| compound | symmetry | system | theory | remark | result |
|---|---|---|---|---|---|
| cubic BAs | F-43m | O on As's site, charge -1, 2 unpaired electrons, O relaxed off the site, no free-carrier scattering, 1e20 defects/cm³ | PBEsol (partly with r²SCAN force constants) + T-matrix and Boltzmann transport | the same calculation in r2SCAN missed its lab check on dopants that give free carriers; leaves out scattering by the defect's spin or reorientation; from a small supercell, whose images affect the defect strongly | average phonon-defect scattering rate at 1.5 THz 1.0 ns⁻¹; average phonon-defect scattering rate at 2 THz 3.5 ns⁻¹; average phonon-defect scattering rate at 3 THz 23 ns⁻¹; average phonon-defect scattering rate at 4 THz 89 ns⁻¹; average phonon-defect scattering rate at 6 THz 87 ns⁻¹; average phonon-defect scattering rate at 8 THz 78 ns⁻¹ |
| wurtzite ZnO | P63mc | interstitial Pd | G0W0@r²SCAN + r²SCAN relaxation energies | a lower state may be missing; less sure for a partly filled d or f shell; the host's gap may be too narrow; not converged with the cell's size; not checked against measurements | (+/0) level relative to the valence band maximum 2.06 eV |